Computed values

Q: What does DD-r2SCANH give for hexagonal Sc2(CN2)3 (P6_322)?
A: The excess of the least direct gap over the band gap by DD-r2SCANH is 0.08 eV.

Q: What does DD-r2SCANH with spin-orbit coupling give for triclinic YAl2AsSe6 (P1)?
A: The excess of the least direct gap over the band gap by DD-r2SCANH is 0.00 eV.

Task: estimate the DD-r2SCANH result for monoclinic Li2MgSiO4 (P2_1/c).
Answer: excess of the least direct gap over the band gap by DD-r2SCANH 0.00 eV

Q: What does DD-r2SCANH with spin-orbit coupling give for trigonal KAgSc2O4 (P-3m1)?
A: The excess of the least direct gap over the band gap by DD-r2SCANH is 0.13 eV.

Task: estimate the DD-r2SCANH with spin-orbit coupling result for monoclinic K2HfSe3 (C2/m).
Answer: excess of the least direct gap over the band gap by DD-r2SCANH 0.25 eV

Task: estimate the DD-r2SCANH with spin-orbit coupling result for MoP2Se2 (P63/mmc).
Answer: excess of the least direct gap over the band gap by DD-r2SCANH 0.70 eV

Task: estimate the DD-r2SCANH with spin-orbit coupling result for monoclinic Sr2SiS4 (P2_1).
Answer: excess of the least direct gap over the band gap by DD-r2SCANH 0.19 eV

Q: What does DD-r2SCANH with spin-orbit coupling give for LuCuO2 (R-3m)?
A: The excess of the least direct gap over the band gap by DD-r2SCANH is 0.13 eV.

Q: What does DD-r2SCANH with spin-orbit coupling give for monoclinic AgC2O2 (C2/m)?
A: The excess of the least direct gap over the band gap by DD-r2SCANH is 0.40 eV.

Task: estimate the DD-r2SCANH result for VO(PO4) (P4/n).
Answer: excess of the least direct gap over the band gap by DD-r2SCANH 0.27 eV

Task: estimate the DD-r2SCANH with spin-orbit coupling result for α-SnSe.
Answer: excess of the least direct gap over the band gap by DD-r2SCANH 0.30 eV

Q: What does DD-r2SCANH with spin-orbit coupling give for orthorhombic In3AsSe3 (Pmm2)?
A: The excess of the least direct gap over the band gap by DD-r2SCANH is 0.00 eV.